According to DFT (r2SCAN), an O atom (bonded to 3 Ga; 3.52 Å from the defect) at interstitial H (charge -1; as a hydroxyl; nearest metals Ga at 2.4 Å, Ga at 2.5 Å, Ga at 2.8 Å, Ga at 3.0 Å and Ga at 3.0 Å) in amorphous form of Ga2O3 (remark: not checked against measurements; a learned potential made the glass; metals trap two of the electrons; includes a lasting rearrangement of the glass; without the cell's charged background, about 0.2 eV higher per unit of positive charge; with the core hole its sign may differ) has an initial-state O 1s core-level binding energy shift relative to the O average in the defect-free film of -0.14 eV and an initial-state contribution to the O 1s binding energy shift, referenced to the same atom with no defect present of -0.30 eV.

According to DFT (r2SCAN), an O atom (bonded to 2 In and 2 Ga; 2.77 Å from the defect) at an O vacancy holding one H (charge +1; as H on metal; the missing O was bonded to 3 In; nearest metals In at 2.2 Å, In at 2.5 Å, In at 2.6 Å, In at 2.8 Å and Ga at 3.0 Å) in amorphous In-Ga oxide (In:Ga = 3:1) (remark: not checked against measurements; a learned potential made the glass; without the cell's charged background, about 0.2 eV higher per unit of positive charge; with the core hole its sign may differ) has an initial-state O 1s core-level binding energy shift relative to the O average in the defect-free film of 0.59 eV and an initial-state contribution to the O 1s binding energy shift, referenced to the same atom with no defect present of 0.06 eV.

At the DFT (r2SCAN) level, an O atom (bonded to 1 In and 2 Ga; 2.88 Å from the defect) at an O vacancy holding two H (charge +2; as one H on metal and a hydroxyl; the missing O was bonded to 1 In and 2 Ga; nearest metals Ga at 1.9 Å, In at 2.1 Å, Ga at 2.5 Å, In at 3.1 Å and Ga at 3.5 Å) in amorphous In-Ga-Zn oxide (In:Ga:Zn = 2:3:1) (remark: not checked against measurements; a learned potential made the glass; without the cell's charged background, about 0.2 eV higher per unit of positive charge; with the core hole its sign may differ) shows an initial-state O 1s core-level binding energy shift relative to the O average in the defect-free film of 0.43 eV and an initial-state contribution to the O 1s binding energy shift, referenced to the same atom with no defect present of 0.33 eV.

According to DFT (r2SCAN), an O atom (bonded to 2 Ga and 1 Zn; 3.54 Å from the defect) at interstitial H (charge +1; as a hydroxyl; nearest metals Ga at 2.4 Å, Ga at 2.4 Å, Zn at 2.5 Å, Zn at 2.6 Å and Zn at 2.9 Å) in amorphous Ga-Zn-O with Ga:Zn = 1:1 (remark: not checked against measurements; a learned potential made the glass; without the cell's charged background, about 0.2 eV higher per unit of positive charge; with the core hole its sign may differ) has an initial-state O 1s core-level binding energy shift relative to the O average in the defect-free film of -0.19 eV and an initial-state contribution to the O 1s binding energy shift, referenced to the same atom with no defect present of 0.10 eV.

According to DFT (r2SCAN), an O atom (bonded to 1 In, 1 Ga and 2 Zn; to 1 Ga and 2 Zn without the defect; 3.30 Å from the defect) at interstitial H (charge -1; as a hydroxyl; nearest metals Ga at 2.4 Å, Ga at 2.5 Å, Zn at 2.5 Å, In at 2.7 Å and In at 2.7 Å) in amorphous phase of In-Ga-Zn-O with 3:2:1 cation stoichiometry (remark: not checked against measurements; a learned potential made the glass; it may ionize in a larger cell; metals trap two of the electrons, and in HSE06 such forms are almost never as stable as charge +1; without the cell's charged background, about 0.2 eV higher per unit of positive charge; with the core hole its sign may differ) has an initial-state O 1s core-level binding energy shift relative to the O average in the defect-free film of -0.75 eV and an initial-state contribution to the O 1s binding energy shift, referenced to the same atom with no defect present of -0.57 eV.

At the DFT (r2SCAN) level, an O atom (bonded to 2 Ga and 1 Zn; 1.82 Å from the defect) at interstitial H (charge +1; as a hydroxyl; nearest metals Ga at 2.4 Å, Zn at 2.6 Å, Ga at 2.7 Å, Ga at 2.9 Å and Zn at 3.0 Å) in amorphous phase of In-Ga-Zn-O with 1:3:2 cation stoichiometry (remark: not checked against measurements; a learned potential made the glass; without the cell's charged background, about 0.2 eV higher per unit of positive charge; with the core hole its sign may differ) shows an initial-state O 1s core-level binding energy shift relative to the O average in the defect-free film of 0.49 eV and an initial-state contribution to the O 1s binding energy shift, referenced to the same atom with no defect present of 0.33 eV.

At the DFT (r2SCAN) level, an O atom (bonded to 3 Ga; 3.05 Å from the defect) at an O vacancy (charge 0; the missing O was bonded to 1 In and 2 Ga; nearest metals Ga at 1.2 Å, In at 2.2 Å, Ga at 2.6 Å, Ga at 2.8 Å and Ga at 3.5 Å) in amorphous In-Ga-O with In:Ga = 1:2 (remark: not checked against measurements; a learned potential made the glass; with the core hole its sign may differ) shows an initial-state O 1s core-level binding energy shift relative to the O average in the defect-free film of 0.77 eV and an initial-state contribution to the O 1s binding energy shift, referenced to the same atom with no defect present of 0.43 eV.

According to DFT (r2SCAN), an O atom (bonded to 1 Ga and 3 Zn; 3.29 Å from the defect) at an O vacancy (charge +2; the missing O was bonded to 2 Ga and 2 Zn; nearest metals Zn at 2.1 Å, Ga at 2.2 Å, Ga at 2.5 Å, Zn at 2.6 Å and Zn at 3.1 Å) in amorphous Ga-Zn-O with Ga:Zn = 1:2 (remark: not checked against measurements; a learned potential made the glass; includes a lasting rearrangement of the glass; without the cell's charged background, about 0.2 eV higher per unit of positive charge; with the core hole its sign may differ) has an initial-state O 1s core-level binding energy shift relative to the O average in the defect-free film of 0.28 eV and an initial-state contribution to the O 1s binding energy shift, referenced to the same atom with no defect present of -0.16 eV.

At the DFT (r2SCAN) level, an O atom (bonded to 2 Ga and 1 Zn; 2.95 Å from the defect) at an O vacancy holding one H (charge +1; as H on metal; the missing O was bonded to 3 Ga; nearest metals Ga at 1.8 Å, Ga at 1.9 Å, Ga at 2.9 Å, Ga at 3.5 Å and Zn at 3.5 Å) in amorphous Ga-Zn-O with Ga:Zn = 2:1 (remark: not checked against measurements; a learned potential made the glass; without the cell's charged background, about 0.2 eV higher per unit of positive charge; with the core hole its sign may differ) shows an initial-state O 1s core-level binding energy shift relative to the O average in the defect-free film of 0.18 eV and an initial-state contribution to the O 1s binding energy shift, referenced to the same atom with no defect present of 0.16 eV.

According to DFT (r2SCAN), an O atom (bonded to 3 In; 3.55 Å from the defect) at an O vacancy (charge +2; the missing O was bonded to 3 In and 1 Ga; nearest metals In at 2.3 Å, Ga at 2.4 Å, In at 2.5 Å, In at 3.2 Å and Ga at 3.5 Å) in amorphous In-Ga-O with In:Ga = 2:1 (remark: not checked against measurements; a learned potential made the glass; without the cell's charged background, about 0.2 eV higher per unit of positive charge; with the core hole its sign may differ) has an initial-state O 1s core-level binding energy shift relative to the O average in the defect-free film of -0.22 eV and an initial-state contribution to the O 1s binding energy shift, referenced to the same atom with no defect present of 0.12 eV.

According to DFT (r2SCAN), an O atom (neighbours Zn at 2.01 Å (which has 3 O), Zn at 2.02 Å (4 O), In at 2.24 Å (5 O), In at 2.28 Å (6 O); 2.65 Å from the defect) at an O vacancy with one H 2.7 Å away (charge -1; as H on metal; the missing O was bonded to 3 In and 1 Zn; the metals nearest to the vacant site are In at 1.5 Å, In at 2.1 Å, Zn at 2.2 Å, In at 2.4 Å and In at 3.7 Å) in amorphous In-Zn-O with In:Zn = 2:1 (remark: not checked against measurements; a learned potential made the glass; it may ionize in a larger cell; metals trap two of the electrons, and in HSE06 such forms are almost never as stable as charge +1; without the cell's charged background, about 0.2 eV higher per unit of positive charge; with the core hole its sign may differ) has an initial-state O 1s core-level binding energy shift relative to the O average in the defect-free film of 0.10 eV and an initial-state contribution to the O 1s binding energy shift, referenced to the same atom with no defect present of 0.32 eV.

At the DFT (r2SCAN) level, an O atom (bonded to 1 In, 1 Ga and 1 Zn; 3.67 Å from the defect) at an O vacancy (charge +2; the missing O was bonded to 3 In and 1 Zn; nearest metals Zn at 2.4 Å, In at 2.4 Å, In at 2.5 Å, In at 2.7 Å and In at 2.9 Å) in amorphous phase of In-Ga-Zn-O with 1:3:6 cation stoichiometry (remark: not checked against measurements; a learned potential made the glass; includes a lasting rearrangement of the glass; without the cell's charged background, about 0.2 eV higher per unit of positive charge; with the core hole its sign may differ) shows an initial-state O 1s core-level binding energy shift relative to the O average in the defect-free film of 0.42 eV and an initial-state contribution to the O 1s binding energy shift, referenced to the same atom with no defect present of 0.17 eV.